DFT results

Calculations on the tetragonal TaMoN(001)/cubic PbTe(100) interface with r2SCAN+rVV10 (remark: this method failed a lab check: work of separation) yield a work of separation of 0.852 J/m². Calculations on Cmcm KCuO2(010) on Fm-3m LiF(100) with r2SCAN+rVV10 yield a work of separation of 0.173 J/m², a shortest distance across of 2.84 Å and an interface dipole of -0.354 eV. With r2SCAN+rVV10, we obtain for the cubic TaN(100)/rhombohedral SrZrN₂(101̄4) interface (remark: this method failed a lab check: work of separation) a work of separation of 1.31 J/m². With r2SCAN+rVV10, we obtain for the cubic NbN(100)/rhombohedral NaScO₂(101̄4) interface, fit 2 (remark: this method failed a lab check: work of separation) a work of separation of 0.666 J/m².